Calculated properties

At the r²SCAN level, P2Te2O9 [Cc] shows a mean linear CTE at room temperature of 9.7 ×10⁻⁶ K⁻¹, a mean α_L (300–1000 K) of 11.3 ×10⁻⁶ K⁻¹, a full-QHA average linear expansion coefficient α at room temperature of 10.1 ×10⁻⁶ K⁻¹, a Gruneisen constant at room temperature of 0.76, a (∂P/∂T)_V at room temperature of 1.6 MPa/K and a zero-point volume expansion of 0.87 % of volume. According to r2SCAN+U+rVV10, InCrCl6 (indium chromium chloride) [C2] (T = 300 K) has a lattice thermal conductivity κ_L of 3.2 W/m-K, a monoisotopic lattice thermal conductivity of 3.3 W/m-K, a phonon thermal conductivity κ_ph in grains of size 100 nm of 2.2 W/m-K, a lattice thermal diffusivity α_L of 2.1 mm²/s, a volumetric specific heat at constant volume of 1.56 MJ/(m³ K) and an anharmonic phonon linewidth as a percentage of phonon frequency (weighted by heat capacity) of 1.6. According to r2SCAN+SOC, AsP3 [Cm] (remark: The undoped crystal's own electrons and holes change the coefficient by 10 μV/K or more up to 10¹⁹ per cm³ at 300 K, up to 10²⁰ at 600 K and up to 10²⁰ at 900 K, and the second set's often at heavier doping and lower temperature too. Those values, of which some even have their sign reversed, hang on the gap, and on giving electrons and holes the same relaxation time. r2SCAN usually makes a gap too narrow. HSE06 gives these bands a gap of 0.55 eV) has an intrinsic carrier density at room temperature of 1.2e+18 per cm³, an intrinsic carrier density at 600 K of 1.7e+19 per cm³ and an intrinsic carrier density at 900 K of 5.2e+19 per cm³. At the r2SCAN and r2SCAN+rVV10 level, Ba2LaGaS5 (barium lanthanum gallium sulfide) [P-1] shows a static relative permittivity of 12.1.